Simulation summary

Calculations on an O atom (bonded to 1 In, 1 Ga and 1 Zn; 3.53 Å from the defect) at an O vacancy (charge 0; the missing O was bonded to 1 In, 2 Ga and 1 Zn; nearest metals In at 1.6 Å, Zn at 2.0 Å, Ga at 2.3 Å, Ga at 2.5 Å and Ga at 2.8 Å) in non-crystalline InGaZnO4 with r2SCAN (remark: such values missed their lab check; a learned potential made the glass) yield a ¹⁷O QCC (C_Q) of 5.61 MHz and an EFG asymmetry parameter η of 0.46.

Calculations on an O atom (bonded to 3 Ga; 2.58 Å from the defect) at interstitial H (charge -1; as H on metal; nearest metals Ga at 1.7 Å, Ga at 1.8 Å, Ga at 2.6 Å, Ga at 3.2 Å and Ga at 3.4 Å) in amorphous Ga2O3 with LAK on r2SCAN geometries (remark: such values missed their lab check; a learned potential made the glass; usually not the lowest form at this charge) yield a ¹⁷O QCC (C_Q) of 5.26 MHz.

Calculations on an O atom (bonded to 2 In and 1 Zn at 1.94 to 2.06 Å) in amorphous In-Ga-Zn oxide (In:Ga:Zn = 3:1:2) (defect-free, quenched sample 1) with r2SCAN (remark: such values missed their lab check; a learned potential made the glass) yield a ¹⁷O QCC (C_Q) of 4.73 MHz and an EFG asymmetry parameter η of 0.66.

Calculations on an O atom (bonded to 2 In and 2 Ga; 3.36 Å from the defect) at an O vacancy holding one H (charge -1; as H on metal; the missing O was bonded to 2 In, 1 Ga and 1 Zn; nearest metals In at 2.0 Å, In at 2.2 Å, Ga at 2.2 Å, Zn at 2.3 Å and Ga at 3.5 Å) in amorphous In-Ga-Zn oxide (In:Ga:Zn = 1:3:2) with LAK on r2SCAN geometries (remark: such values missed their lab check; a learned potential made the glass; metals trap two of the electrons, and in HSE06 such forms are almost never as stable as charge +1) yield a ¹⁷O QCC (C_Q) of 2.65 MHz.

With HSE06 on r2SCAN geometries, we obtain for an O atom (bonded to 2 In and 2 Zn at 1.94 to 2.15 Å) in amorphous In-Ga-Zn oxide (In:Ga:Zn = 2:2:1) (defect-free, quenched sample 8) (remark: such values missed their lab check; a learned potential made the glass) a ¹⁷O QCC (C_Q) of -2.81 MHz.

Calculations on an O atom (bonded to 2 In and 2 Ga at 1.88 to 2.31 Å) in In-Ga-O in the amorphous phase (In:Ga at. ratio 3:1) (quenched structure 1, no defects) with LAK on r2SCAN geometries (remark: such values missed their lab check; a learned potential made the glass) yield a ¹⁷O QCC (C_Q) of 2.45 MHz.

Calculations on an O atom (bonded to 3 In and 1 Zn; 3.56 Å from the defect) at interstitial H (charge +1; as a hydroxyl; nearest metals In at 2.5 Å, In at 2.5 Å, In at 3.0 Å, In at 3.0 Å and In at 3.0 Å) in amorphous oxide with a metal composition of In:Ga:Zn = 5:1:3 with r2SCAN (remark: such values missed their lab check; a learned potential made the glass) yield a ¹⁷O QCC (C_Q) of 2.67 MHz and an EFG asymmetry parameter η of 0.14.

With LAK on r2SCAN geometries, we obtain for an O atom (bonded to 2 In and 1 Ga at 1.81 to 2.14 Å) in amorphous oxide with a metal composition of In:Ga:Zn = 3:1:1 (quenched structure 3, no defects) (remark: such values missed their lab check; a learned potential made the glass) a ¹⁷O QCC (C_Q) of 4.71 MHz.

With r2SCAN, we obtain for an O atom (bonded to 1 In and 3 Zn; 2.58 Å from the defect) at an O vacancy holding one H (charge -1; as H on metal; the missing O was bonded to 1 In, 1 Ga and 2 Zn; nearest metals In at 1.9 Å, Ga at 1.9 Å, Zn at 2.4 Å, Zn at 2.4 Å and Zn at 3.4 Å) in amorphous In-Ga-Zn oxide (In:Ga:Zn = 2:1:3) (remark: such values missed their lab check; a learned potential made the glass; it may ionize in a larger cell; metals trap two of the electrons, and in HSE06 such forms are almost never as stable as charge +1; the sign means little, as η is near 1) a ¹⁷O QCC (C_Q) of 1.61 MHz and an EFG asymmetry parameter η of 0.96.

With LAK on r2SCAN geometries, we obtain for an O atom (of a hydroxyl; neighbours In at 2.09 Å (which has 5 O), In at 2.19 Å (6 O); H at 0.985 Å; 0.98 Å from the defect) at interstitial H (charge +1; as a hydroxyl; nearest metals In at 2.5 Å, In at 2.7 Å, In at 2.7 Å, In at 2.9 Å and Ga at 2.9 Å) in amorphous oxide with a metal composition of In:Ga:Zn = 3:2:1 (remark: such values missed their lab check; a learned potential made the glass; the sign means little, as η is near 1) a ¹⁷O QCC (C_Q) of 5.22 MHz and an EFG asymmetry parameter η of 0.99.

Calculations on an O atom (bonded to 2 In and 2 Zn; 3.52 Å from the defect) at interstitial H (charge -1; as a hydroxyl; nearest metals Zn at 2.2 Å, Zn at 2.7 Å, In at 2.7 Å, Zn at 2.7 Å and Zn at 2.8 Å) in amorphous oxide with a metal composition of In:Ga:Zn = 1:1:4 with HSE06 on r2SCAN geometries (remark: such values missed their lab check; a learned potential made the glass; it may ionize in a larger cell; metals trap two of the electrons, and in HSE06 such forms are almost never as stable as charge +1) yield a ¹⁷O QCC (C_Q) of -3.25 MHz.

With HSE06 on r2SCAN geometries, we obtain for an O atom (bonded to 4 Zn; to 5 Zn without the defect; 2.55 Å from the defect) at an O vacancy (charge +2; the missing O was bonded to 4 Zn; nearest metals Zn at 2.1 Å, Zn at 2.5 Å, Zn at 2.6 Å, Zn at 2.7 Å and Zn at 3.7 Å) in In-Zn-O in the amorphous phase (In:Zn at. ratio 1:5) (remark: such values missed their lab check; a learned potential made the glass; includes a lasting rearrangement of the glass) a ¹⁷O QCC (C_Q) of 4.11 MHz.

Calculations on an O atom (bonded to 3 Ga; 3.57 Å from the defect) at an O vacancy holding one H (charge -1; as H on metal; the missing O was bonded to 2 Ga and 1 Zn; nearest metals Ga at 1.2 Å, Ga at 1.8 Å, Zn at 2.5 Å, Ga at 3.3 Å and Ga at 3.3 Å) in Ga-Zn-O in the amorphous phase (Ga:Zn at. ratio 5:1) with LAK on r2SCAN geometries (remark: such values missed their lab check; a learned potential made the glass; metals trap two of the electrons, and in HSE06 such forms are almost never as stable as charge +1) yield a ¹⁷O QCC (C_Q) of 4.96 MHz.

Calculations on an O atom (bonded to 3 In and 2 Zn; 2.60 Å from the defect) at an O vacancy holding two H (charge 0; as two H on metals; the missing O was bonded to 1 In and 3 Zn; nearest metals Zn at 2.1 Å, Zn at 2.1 Å, Zn at 2.3 Å, In at 2.3 Å and Zn at 3.2 Å) in In-Zn-O in the amorphous phase (In:Zn at. ratio 1:3) with HSE06 on r2SCAN geometries (remark: such values missed their lab check; a learned potential made the glass) yield a ¹⁷O QCC (C_Q) of -1.59 MHz.

With HSE06 on r2SCAN geometries, we obtain for an O atom (bonded to 2 In and 1 Zn; 1.83 Å from the defect) at interstitial H (charge -1; as a hydroxyl; nearest metals In at 2.5 Å, In at 2.8 Å, In at 2.8 Å, Ga at 2.8 Å and Zn at 2.9 Å) in amorphous oxide with a metal composition of In:Ga:Zn = 10:1:1 (remark: such values missed their lab check; a learned potential made the glass; it may ionize in a larger cell; metals trap two of the electrons, and in HSE06 such forms are almost never as stable as charge +1; includes a lasting rearrangement of the glass) a ¹⁷O QCC (C_Q) of -3.79 MHz.

Calculations on an O atom (bonded to 2 Ga and 1 Zn at 1.86 to 2.07 Å) in amorphous oxide with a metal composition of In:Ga:Zn = 4:2:3 (quenched structure 2, no defects) with r2SCAN (remark: such values missed their lab check; a learned potential made the glass; the sign means little, as η is near 1) yield a ¹⁷O QCC (C_Q) of 4.67 MHz and an EFG asymmetry parameter η of 0.92.

Calculations on an O atom (bonded to 2 In and 1 Ga; 3.07 Å from the defect) at an O vacancy holding one H (charge -1; as H on metal; the missing O was bonded to 4 In; nearest metals In at 1.7 Å, In at 2.2 Å, In at 2.3 Å, In at 2.6 Å and In at 3.7 Å) in amorphous In-Ga-Zn oxide (In:Ga:Zn = 5:1:6) with HSE06 on r2SCAN geometries (remark: such values missed their lab check; a learned potential made the glass; it may ionize in a larger cell; metals trap two of the electrons, and in HSE06 such forms are almost never as stable as charge +1) yield a ¹⁷O QCC (C_Q) of 2.73 MHz.

Calculations on an O atom (bonded to 2 In and 1 Ga; 2.69 Å from the defect) at an O vacancy holding two H (charge +2; as one H on metal and a hydroxyl; the missing O was bonded to 2 In and 2 Zn; nearest metals Zn at 1.9 Å, In at 2.2 Å, In at 2.2 Å, Zn at 2.6 Å and Zn at 3.5 Å) in amorphous oxide with a metal composition of In:Ga:Zn = 2:1:1 with r2SCAN (remark: such values missed their lab check; a learned potential made the glass) yield a ¹⁷O QCC (C_Q) of 5.00 MHz and an EFG asymmetry parameter η of 0.66.

With HSE06 on r2SCAN geometries, we obtain for an O atom (bonded to 3 Ga; 3.38 Å from the defect) at an O vacancy holding one H (charge -1; as H on metal; the missing O was bonded to 3 Ga; nearest metals Ga at 1.9 Å, Ga at 2.0 Å, Ga at 2.6 Å, Ga at 3.2 Å and Ga at 3.4 Å) in In-Ga-O in the amorphous phase (In:Ga at. ratio 1:5) (remark: such values missed their lab check; a learned potential made the glass; metals trap two of the electrons, and in HSE06 such forms are almost never as stable as charge +1) a ¹⁷O QCC (C_Q) of 5.65 MHz.

With HSE06 on r2SCAN geometries, we obtain for an O atom (bonded to 2 In and 2 Zn at 2.00 to 2.27 Å) in amorphous oxide with a metal composition of In:Ga:Zn = 1:3:6 (quenched structure 2, no defects) (remark: such values missed their lab check; a learned potential made the glass; the sign means little, as η is near 1) a ¹⁷O QCC (C_Q) of -2.11 MHz.

Calculations on an O atom (bonded to 2 In, 1 Ga and 1 Zn; 3.88 Å from the defect) at an O vacancy (charge +2; the missing O was bonded to 3 In and 1 Zn; nearest metals Zn at 2.1 Å, In at 2.4 Å, In at 2.7 Å, In at 2.8 Å and Ga at 3.2 Å) in amorphous In-Ga-Zn oxide (In:Ga:Zn = 4:1:1) with HSE06 on r2SCAN geometries (remark: such values missed their lab check; a learned potential made the glass; includes a lasting rearrangement of the glass) yield a ¹⁷O QCC (C_Q) of 2.58 MHz.

Calculations on an O atom (bonded to 3 In and 1 Zn; 2.97 Å from the defect) at an O vacancy (charge +2; the missing O was bonded to 3 In and 2 Zn; nearest metals Zn at 2.2 Å, In at 2.4 Å, In at 2.4 Å, Zn at 2.4 Å and In at 2.6 Å) in In-Zn-O in the amorphous phase (In:Zn at. ratio 1:2) with LAK on r2SCAN geometries (remark: such values missed their lab check; a learned potential made the glass) yield a ¹⁷O QCC (C_Q) of 1.49 MHz.